Computed values

At the LDA level, Ti2Ge in No. 140 shows a density of states within about 0.4 eV of the Fermi energy of 0.709 states/eV per atom. According to PBEsol, a gallium substitutional on zinc (site 2 of 4) in Hf3VZn8 in No. 8 (1/24 substitution) has a density of states within about 0.4 eV of the Fermi energy of 0.693 states/eV per atom, a spin polarization near EF of -19.09 %, a net magnetic moment of the simulation cell (spin only) of 4.947 μB and a maximum site-projected spin moment of 1.996 μB. According to r²SCAN+rVV10, a neutral indium-on-palladium antisite in PdNi2InSb in No. 156 (30-atom simulation cell) has a density of states within about 0.4 eV of the Fermi energy of 0.463 states/eV per atom. At the BEEF-vdW level, As substituting for Ga in Ti2GaC MAX phase in P63/mmc (1 in 8) shows a density of states within about 0.4 eV of the Fermi energy of 0.364 states/eV per atom. At the r²SCAN+rVV10 level, Y3AuZn2 in No. 164 shows a density of states within about 0.4 eV of the Fermi energy of 0.656 states/eV per atom. According to PBEsol, Nb substituting for Hf (site 2 of 3) in Hf6C5 in R-3m (1 in 18) has a density of states within about 0.4 eV of the Fermi energy of 0.382 states/eV per atom. At the r²SCAN+rVV10 level, Zr substituting for Ni in NiSi2 in Fm-3m (1 in 8) shows a density of states within about 0.4 eV of the Fermi energy of 0.354 states/eV per atom. At the HISS level, a manganese substitutional on rhodium in IrRh2Pt in No. 123 (1/16 substitution) shows a density of states within about 0.4 eV of the Fermi energy of 0.634 states/eV per atom, a spin polarization near EF of -2.58 % and a maximum site-projected spin moment of 4.343 μB. According to r²SCAN+D3(BJ)-ATM, GeSi11C2 in R3m has a density of states within about 0.4 eV of the Fermi energy of 0.072 states/eV per atom. According to HSE06, a phosphorus substitutional on antimony in BaAuSbSe3 in No. 11 (1/4 substitution) has a density of states within about 0.4 eV of the Fermi energy of 0.084 states/eV per atom. At the HSE06 level, a cadmium substitutional on ruthenium in RuN2 in No. 58 (1/8 substitution) shows a density of states within about 0.4 eV of the Fermi energy of 0.158 states/eV per atom. At the PBEsol level, a palladium substitutional on ruthenium in SrRu2P2 in No. 139 (1/10 substitution) shows a density of states within about 0.4 eV of the Fermi energy of 0.350 states/eV per atom. According to HSE06, a neutral vanadium-on-molybdenum antisite in Ta2VMoC2 in No. 156 (24-atom simulation cell) has a density of states within about 0.4 eV of the Fermi energy of 0.329 states/eV per atom. According to vdW-DF-C09, HfZr3CN3 in No. 221 has a density of states within about 0.4 eV of the Fermi energy of 0.305 states/eV per atom. According to SCAN+rVV10, Ca4Cu in No. 9 has a density of states within about 0.4 eV of the Fermi energy of 0.891 states/eV per atom. At the PBEsol level, Sc5AsTe5 in No. 12 shows a density of states within about 0.4 eV of the Fermi energy of 0.387 states/eV per atom, a Voigt–Reuss–Hill shear modulus of 39.11 GPa, a Young's modulus (Voigt–Reuss–Hill average) of 96.25 GPa, a νH of 0.231, a polycrystalline longitudinal elastic wave velocity vl of 4.457 km s⁻¹ and a polycrystalline transverse sound velocity of 2.637 km s⁻¹. At the optB88-vdW level, Y3IrRhPtZn3 in No. 143 shows a density of states within about 0.4 eV of the Fermi energy of 0.555 states/eV per atom. According to MVS, RuNi3Si4 in No. 146 has a density of states within about 0.4 eV of the Fermi energy of 0.281 states/eV per atom. At the LDA level, Y2CoAg in No. 123 shows a density of states within about 0.4 eV of the Fermi energy of 0.841 states/eV per atom and a maximum site-projected spin moment of 0.000 μB. At the r2SCAN level, a copper substitutional on nickel in Y3Pt2Ni in No. 123 (Cu doping level: 25%) (remark: doubtful: the k-mesh, or the interpolation on it, may be too coarse) shows a density of states within about 0.4 eV of the Fermi energy of 0.593 states/eV per atom. At the r2SCAN level, an indium substitutional on germanium (site 5 of 8) in Sn3Ge8Si3 in No. 8 (1/16 substitution) shows a density of states within about 0.4 eV of the Fermi energy of 0.136 states/eV per atom. According to LDA, a hydrogen substitutional on germanium (site 2 of 5) in Si6CGe5 in No. 6 (1/20 substitution) has a density of states within about 0.4 eV of the Fermi energy of 0.153 states/eV per atom. At the HSE12s level, a neutral Au vacancy in Ca2AuAg in Fm-3m (32-atom cell) shows a density of states within about 0.4 eV of the Fermi energy of 0.571 states/eV per atom. According to PBEsol, Sr2Au4AlSn3 in No. 115 has a density of states within about 0.4 eV of the Fermi energy of 0.390 states/eV per atom. According to MS1, Ag8Al3 in C2/m has a density of states within about 0.4 eV of the Fermi energy of 0.256 states/eV per atom. According to PBEsol, Au substituting for Ru (site 5 of 11) in Ru11Rh3 in P3m1 (9.09% Au) has a density of states within about 0.4 eV of the Fermi energy of 0.950 states/eV per atom. According to HSE06, a tungsten substitutional on chromium (6-fold site) in η-Nb3Cr3C (1/12 substitution) (remark: doubtful: the average over energy may be far from the value at the Fermi level itself, and can even change the other way) has a density of states within about 0.4 eV of the Fermi energy of 0.354 states/eV per atom. At the r2SCAN level, a zinc substitutional on indium (site 4 of 4) in AuAgIn in No. 156 (1/16 substitution) shows a density of states within about 0.4 eV of the Fermi energy of 0.281 states/eV per atom. According to PBEsol, a neutral indium vacancy (site 1 of 2) in Ti12AgIn3 in No. 123 (32-atom simulation cell) has a density of states within about 0.4 eV of the Fermi energy of 1.411 states/eV per atom. At the MS2 level, SiGe5C4 in No. 8 shows a density of states within about 0.4 eV of the Fermi energy of 0.086 states/eV per atom. According to TM, a neutral boron-on-carbon antisite in LaB2C in No. 166 (48-atom simulation cell) has a density of states within about 0.4 eV of the Fermi energy of 0.303 states/eV per atom. According to rev-vdW-DF2, Ga2AlN2As in No. 6 has a density of states within about 0.4 eV of the Fermi energy of 0.080 states/eV per atom.